Simulation summary

We ran r2SCAN on YCoSn (space group Pnma) and found that its density of states at the Fermi level is 0.53 per eV per atom.
We ran r2SCAN on LiThPdGe₂ (space group I4̄m2) and found that its electron occupation of the 6d subshell per thorium atom is 2.8, its thorium 6d band centre (filled states only, Fermi level at zero) is -2.46 eV, its electron occupation of the 5f subshell per thorium atom is 0.5, its thorium 5f band centre (filled states only, Fermi level at zero) is -1.72 eV, its electron occupation of the 4d subshell per palladium atom is 9.2 and its palladium 4d band centre (filled states only, Fermi level at zero) is -3.51 eV.
We ran r²SCAN+U on MgZnCoF₆ (space group P3̄1c) and found that its volume is 11 Å3/atom.
When KCo2RhCl8 (space group R-3) is calculated with HSE06, the size of the largest magnetic moment inside any cobalt atomic sphere is 2.56 μB.
When Mg₃V₄(PO₄)₆ (space group P1̄) is calculated with HSE06, the size of the largest magnetic moment inside any vanadium atomic sphere is 1.51 μB.
When Ag₂TeO₄ (space group C2/c) is calculated with r2SCAN, the electron occupation of the 4d subshell per silver atom is 9.9, the centre of gravity of the occupied Ag 4d states with respect to the top of the valence band is -2.02 eV, the electron occupation of the 5s subshell per tellurium atom is 0.7, the centre of gravity of the occupied Te 5s states with respect to the top of the valence band is -10.94 eV, the electron occupation of the 5p subshell per tellurium atom is 1.3 and the centre of gravity of the occupied Te 5p states with respect to the top of the valence band is -6.77 eV.
We ran r2SCAN on Ti₂MnPd₉ (space group P4/mmm) and found that its relative change in magnetic moment per unit volumetric strain, (dM/M)/(dV/V) is 0.21 and its B is 181 GPa.
When VIr (space group Cmmm) is calculated with r2SCAN, the V–V nearest-neighbor distance is 2.51 Å and the V–Ir nearest-neighbor distance is 2.56 Å.